Calculated properties

GGA-PBEsol predicts that MgSr$_{2}$Sb$_{2}$ (Cmc2$_{1}$, No. 36) (-2.4% uniaxial strain along [001], other dimensions held) has a strain-induced change in total energy of 2.004 meV/atom and a σ$_{uniaxial}$ (tensile > 0) of -0.805 GPa.
PET-MAD-S 1.6 (machine-learned potential) gives L12 InAg$_{3}$ (+1.8% shear strain between [110] and [001]) a strain-induced change in total energy of 0.548 meV/atom and a σ$_{shear}$ of 0.544 GPa.
rVV10 gives PdSe$_{2}$ (palladium diselenide) (P2$_{1}$/c, No. 14) (+2% biaxial strain in the (001) plane, other dimensions held) a strain-induced change in total energy of 5.620 meV/atom and a mean in-plane stress σ$_{∥}$ (positive = tensile) of 1.929 GPa.
mBEEF gives Sn$_{2}$LiI$_{5}$ (C2, No. 5) (+2% uniaxial strain along [100], other dimensions held) (remark: doubtful: the cell may not be fully relaxed) a strain-induced change in total energy of 0.673 meV/atom.
r2SCAN+SOC gives Sn2Ge7Si3 (P3m1) (+3% shear strain between [1-100] and [11-20]) a strain-induced change in total energy of 3.292 meV/atom and a σ$_{shear}$ of 1.483 GPa.
r²SCAN predicts that ScBaGeF (P4/nmm, No. 129) (+2% biaxial strain in the (110) plane) has a strain-induced change in total energy of 5.107 meV/atom and a mean in-plane stress σ$_{∥}$ (positive = tensile) of 1.569 GPa.
rVV10 predicts that Ga$_{3}$BP$_{4}$ (R3m, No. 160) (-2% uniaxial strain along [0001]) has a strain-induced change in total energy of 4.538 meV/atom and a σ$_{uniaxial}$ (tensile > 0) of -3.861 GPa.
optB88-vdW predicts that Al$_{3}$P$_{2}$As (Imm2, No. 44) (+1.5% biaxial strain in the (100) plane, other dimensions held) has a strain-induced change in total energy of 5.591 meV/atom and a mean in-plane stress σ$_{∥}$ (positive = tensile) of 2.700 GPa.